Calculated properties

Task: estimate the r2SCAN+rVV10 result for the reaction Se-Se + CH3OH → Se-OCH3 + H-Se of one molecule with one Se-Se bond in GeSe2 glass (at one 2.38 Å bond picked for a low transition state, with the attacked Se bonded to 1 Ge and 1 Se, and the leaving Se to 1 Ge and 1 Se at an angle of 96° to the bond) (remark: not checked against measurements; a learned potential made the glass; counted from a lower form of the glass).
Answer: energy of the molecular precursor state relative to the gas-phase molecule plus the empty glass -0.67 eV

Task: estimate the PBEsol ΔSCF on r2SCAN geometries result for the Mg–vacancy complex (Mg(Al)–V(Al)) in rhombohedral perovskite LAO (charge -2, atom: O with 1 O at 1.49 Å, 1 Al at 2.09 Å and 4 La at 2.59 to 2.82 Å, 1.8 Å from the defect) (remark: such values missed their lab check).
Answer: O 1s XPS chemical shift relative to the defect-free host 1.84 eV

Task: estimate the r2SCAN with semicore states result for a Ga atom (bonded to 4 O at 1.82 to 1.89 Å) (the higher in coupling of 2 such) in amorphous phase of In-Ga-Zn-O with 1:4:1 cation stoichiometry (defect-free, melt-quenched sample 6) (remark: such values missed their lab check; a learned potential made the glass).
Answer: ⁷¹Ga quadrupole coupling constant (C_Q) -18.4 MHz

Q: What does transition-state theory with Eckart tunneling on CCSD(T)//ωB97X-D3(BJ) give for gas-phase ligand exchange between SnH3(CH3) and SiH4 to form SnH4 and SiH3CH3 (remark: not checked against measurements; its basis overbinds saddles with such heavy atoms, so the barrier is probably too low)?
A: The log10 of the bimolecular rate constant in cm³/(molecule·s) at 100 °C (high-pressure limit) is -52.1, the log10 of the bimolecular rate constant in cm³/(molecule·s) at 200 °C (high-pressure limit) is -43.8, the log10 of the bimolecular rate constant in cm³/(molecule·s) at 300 °C (high-pressure limit) is -38.3 and the log10 of the bimolecular rate constant in cm³/(molecule·s) at 400 °C (high-pressure limit) is -34.5.

Task: estimate the HSE06 ΔSCF on r2SCAN+rVV10 geometries result for a Ti atom (in C6H18N3Ti; bonded to 3 N, and to Ge of the surface) of the adsorbed product of the step Ge-H* + Ti(NMe2)4 → Ge-Ti(NMe2)3* + HNMe2 on H–Ge(100)(2×1) with one Ge–H bond per dimer atom (areal coverage of 0.78 per square nanometer) (remark: not checked against measurements; the product may have lower forms; less sure, as electrons probably drifted into a level that the hole pulls down; less sure for a transition metal in a compound).
Answer: core-level Ti 2p3/2 binding-energy shift (relative to Ti bonded to 4 N in gaseous Ti(NMe2)4) -0.56 eV

Task: estimate the r2SCAN with HSE06 band edges + a hydrogenic model with r2SCAN's band mass result for interstitial Na in InAlP2 (P-4m2) (remark: a lower state may be missing).
Answer: (+1/0) level relative to the valence band maximum 2.22 eV and donor ionization energy (+1/0) 0.05 eV

Task: estimate the G0W0@ωB97X-D3(BJ)//ωB97X-D3(BJ) result for gaseous Hf(CF3)Cl3 (name: trichloro(trifluoromethyl)hafnium) (remark: not checked against measurements).
Answer: binding energy of occupied level 13 counted down from the HOMO, degenerate levels counted once 25.3 eV, binding energy of occupied level 14 counted down from the HOMO, degenerate levels counted once 37.7 eV and binding energy of occupied level 15 counted down from the HOMO, degenerate levels counted once 40.0 eV

Task: estimate the rev-vdW-DF2 result for the reaction Mo(CH2CHCH2)Cp(CO)2* → Mo(CH2CCH2)Cp(CO)2* + H* on Mo(321) precovered with 1.8 CH2CHCH2 per nm² (1.67 nm² cell) (remark: this method missed its lab check on clean surfaces' barriers; the layer rearranges into a higher form than its reference, and a lower one may exist; the search may have missed a lower arrangement of the layer; the clean surface was searched harder than the layer; it binds differently on the clean surface).
Answer: change in transition-state energy from the clean surface, with both energies relative to the gas 0.70 eV

Q: What does HISS give for As_In defect near the interface between HfO2 and In-terminated InAs(001) (3.5 Å into the InAs from interface 2, the lower cation-terminated (001) face of InAs against HfO2, at a site bonded to 4 As, Fermi level at the VBM of InAs, against grey As and tetragonal In) (remark: one site in one model; a hybrid's energy for a metal is a doubtful reference; not checked against measurements)?
A: The formation energy for a defect charge of +2 is 1.07 eV, the formation energy for a defect charge of +1 is 1.77 eV and the formation energy for a defect charge of 0 is 2.37 eV.

Task: estimate the r2SCAN+rVV10 result for rock salt Al0.75Sc0.25N with Ca on 4.17% of the cation sites and Si on 4.17% of the cation sites (stress-free, one quasi-random Al32Sc12Si2Ca2N48 cell).
Answer: mean Bader charge on Al atoms 2.52 e, mean Bader charge on Sc atoms 1.89 e, mean Bader charge on Ca atoms 1.36 e, mean Bader charge on Si atoms 3.08 e and mean Bader charge on N atoms -2.34 e

Q: What does r2SCAN ΔSCF on r2SCAN+rVV10 geometries give for a Mg atom (bonded to 7 C, and to N of the surface) of intact adsorbed MgCp2 on structurally distorted (100)-oriented cubic TaN with a bare surface (areal coverage of 0.65 per square nanometer) (remark: its lab check passed, but had no case like this; the thin slab distorts; the surface is metastable, as it has a lower form; partly dissociated, with a bond stretched by over 18%; the slab is probably too thin, so it may be 0.4 eV off; its calibration, in a metal, may not carry over)?
A: The E_B(Mg 2p3/2) (E_F = 0, calibrated to one experimental line) is 51.57 eV.

Task: estimate the DFT-r2SCAN result for an O atom (bonded to 3 In; 2.26 Å from the defect) at an O vacancy holding two H (charge +2; as one H on metal and a hydroxyl; the missing O was bonded to 2 In and 1 Ga; nearest metals Ga at 1.8 Å, In at 2.0 Å, In at 2.3 Å, In at 3.2 Å and In at 3.5 Å) in amorphous phase of In-Ga-Zn-O with 10:1:1 cation stoichiometry (remark: such values missed their lab check; a learned potential made the glass).
Answer: ¹⁷O quadrupolar coupling constant C_Q 4.03 MHz and asymmetry η_Q of the quadrupole coupling tensor 0.84

Q: What does DFT-PBEsol give for the band of the bend of OH bonded to Hf (one mode per cell) at the reacting site before the step O-H* + TiCl4 → O-TiCl3* + HCl on hydroxylated monoclinic HfO2(-111) with terminal and bridging OH densities of 2.3 and 2.3 nm⁻² respectively (cell covering 1.3 square nanometres) (remark: such values missed their lab check in r2SCAN+rVV10)?
A: The ω_harm is 689 cm⁻¹.

Task: estimate the DFT-r2SCAN result for decohesion at a (001) layer of rhenium atoms substituting for molybdenum in MoSi2 (molybdenum disilicide) (I4/mmm, no. 139) (C11b, Re areal density 2.44 atoms/nm², i.e. 1 per 4 primitive cells of the cleavage plane, no net charge, cleavage between layers separated by 1.33 Å, symmetric Si termination) (remark: not checked against measurements).
Answer: rigid ΔW_sep per Re atom (doped minus pure crystal) -0.17 eV, maximum traction under rigid separation 36.1 GPa and change in peak cohesive stress (σ_max − σ_max,pure)/σ_max,pure 2.2 %

Q: What does DFT-HSE06 give for the S–vacancy complex (S(O)–V(O)) in zircon-type hafnium silicate (minimum-energy geometry along the jump path) (remark: not checked against measurements)?
A: The lowest eigenvalue of the elastic dipole tensor in charge state 0 (positive for lattice expansion) is 0.9 eV, the second-largest principal component of the elastic dipole tensor for charge state 0 (positive if the defect expands the lattice) is 6.6 eV and the P_1 in the 0 charge state (elastic dipole principal values ordered P_1 ≥ P_2 ≥ P_3, positive for dilatation of the crystal) is 23.9 eV.

Task: estimate the PW6B95-D3(BJ)//ωB97X-D3(BJ) result for the pre-reaction complex of the gas-phase insertion Pt(CH3)2(CO)2 + SiF2 → Pt(SiF2CH3)(CH3)(CO)2 (spin multiplicity 1) (remark: not checked against measurements).
Answer: ΔH(298 K) relative to separated reactants -41.2 kJ/mol

Task: estimate the r2SCAN+rVV10 result for the band of the Ge-Si stretch of SiH2 bonded to Cl and Ge (one mode per cell) at the reacting site after the step SiH3Cl(g) → SiH2Cl* + H* (at neighbouring atoms of two dimers in one row (bare Si and bare Ge)) on bare Si(001)-2×1 (cell covering 2.4 square nanometres) (remark: the product may have lower forms).
Answer: ⟨d⟩ of the stretching bonds 2.367 Å and Cartesian force constant of the bonded pair projected onto the bond axis 8.9 eV/Å²

Q: What does DFT-r2SCAN give for an In atom (bonded to 5 O; 3.68 Å from the defect) at an O vacancy (charge 0; the missing O was bonded to 1 In, 1 Ga and 1 Zn; nearest metals Ga at 1.4 Å, Zn at 1.6 Å, In at 2.1 Å, Zn at 3.3 Å and Zn at 3.4 Å) in amorphous In-Ga-Zn oxide (In:Ga:Zn = 5:1:3) (remark: such values missed their lab check, which had only other elements; a learned potential made the glass; the sign means little, as η is near 1)?
A: The quadrupole coupling constant C_Q of ¹¹⁵In is -331 MHz and the asymmetry η_Q of the quadrupole coupling tensor is 1.

Q: What does DFT-r2SCAN give for N in an interstitial position in ZrSiO4 (zirconium silicate) (I41/amd, no. 141) (minimum-energy geometry along the jump path) (remark: not checked against measurements)?
A: The lowest principal value of the force dipole tensor at defect charge q = +3, Fermi level at the top of the valence band (positive when it dilates the crystal) is 1.8 eV, the intermediate principal component of the defect elastic dipole in charge state +3, Fermi energy at the valence-band maximum, positive for a defect that expands the host is 14.3 eV and the largest principal value of the elastic dipole tensor in charge state +3 with the Fermi level at the VBM (positive for lattice expansion) is 19.6 eV.

Q: What does transition-state theory on RPBE with r2SCAN+rVV10's prefactor give for Ag/Au(100), single adatom at a close-packed step (remark: the same calculation in r2SCAN+rVV10 missed its lab check on barriers)?
A: The per-path rate constant for interlayer hopping down the step at 25 °C is 7400 s⁻¹, the per-path rate constant for interlayer hopping down the step at 100 °C is 390000 s⁻¹, the per-path rate constant for interlayer hopping down the step at 250 °C is 3.6e+07 s⁻¹ and the per-path rate constant for interlayer hopping down the step at 400 °C is 4.4e+08 s⁻¹.

Task: estimate the r2SCAN+rVV10 result for Sn-doped polar orthorhombic ZrO2 (Pca2₁) with Sn on 6.25% of cation sites (Zr30Sn2O64 SQS (one configuration), (111) film strained biaxially by -2%, collective polarization reversal, o-t-o path).
Answer: mean anion travel with respect to the cation sublattice 0.595 Å and path-averaged Z* per anion -1.97 e

Q: What does HSE06 on r2SCAN geometries give for an O atom (bonded to 2 Ga and 1 Zn; 2.80 Å from the defect) at an O vacancy holding two H (charge 0; as two H on metals; the missing O was bonded to 2 Ga and 1 Zn; nearest metals Ga at 1.7 Å, Ga at 2.0 Å, Zn at 2.4 Å, Zn at 3.0 Å and Zn at 3.3 Å) in a-GaZnO (Ga:Zn = 1:1) (remark: such values missed their lab check; a learned potential made the glass)?
A: The ¹⁷O quadrupolar coupling constant C_Q is 5.46 MHz.

Task: estimate the binary-encounter-Bethe (BEB) theory on G0W0 levels//ωB97X-D3(BJ) result for gaseous GaCl3(OH2) (name: aquatrichlorogallium) (remark: not checked against measurements).
Answer: total ionisation cross section σ_ion for 100 eV electrons 14.5 Å², total ionisation cross section σ_ion for 200 eV electrons 11.7 Å², total ionisation cross section σ_ion for 500 eV electrons 7.13 Å² and total ionisation cross section σ_ion for 1000 eV electrons 4.42 Å²

Q: What does RPBE//r2SCAN+rVV10 give for the reaction 1/2 I2(g) → I(surface) on bare TiN(100) following iodine adsorption, 8.4 × 10¹⁴ cm⁻² I added (simulation cell with a 0.71 nm² cross-section parallel to the surface) (remark: not checked against measurements)?
A: The mean ΔE_rxn from zero up to this coverage is -0.58 eV and the average ΔE of reaction over the coverage range from 5.6 per nm² to the present coverage is 0.42 eV.